Q: What does r2SCAN ΔSCF give for C on P's site next to P on In's site in zinc-blende InP (F-43m) (charge -1, atom: P with 1 C at 1.73 Å, part of the defect) (remark: such values missed their lab check, which had only other elements; one k-point can split like atoms by about 0.3 eV)?
A: The P 2p binding energy shift with respect to the pristine bulk is 1.12 eV, the initial-state term of ΔEB(P 2p) (defective minus perfect crystal) is 1.10 eV and the ΔEB(P 2p) due to final-state effects (vs. the pristine host) is 0.02 eV.